Within an optimally tuned hybrid (PBE-based), PbZnIn2O6 [R3] is found to have a tuned share of exact exchange at short range of 19.8 % and a spread of the Wannier function that it's tuned on of 1.17 Å².
Within an optimally tuned hybrid (PBE-based), SrBi2Nb2O9 [Cmc21] is found to have a tuned share of exact exchange at short range of 23.3 % and a spread of the Wannier function that it's tuned on of 1.30 Å².
Within an optimally tuned hybrid (PBE-based), Y3GaO6 [Cmc21] is found to have a tuned share of exact exchange at short range of 27.0 % and a spread of the Wannier function that it's tuned on of 1.33 Å².
wolframite NbInO4 was studied in an optimally tuned hybrid (PBE-based), where its tuned share of exact exchange at short range equals 22.2 % and its spread of the Wannier function that it's tuned on equals 1.14 Å².